DFT results

Formula  Space group  Functional  Minimum optical phonon frequency ω_min at the Γ point (imaginary modes negative) [cm⁻¹]
Hf₂CoN  Cmcm  PBEsol  52.28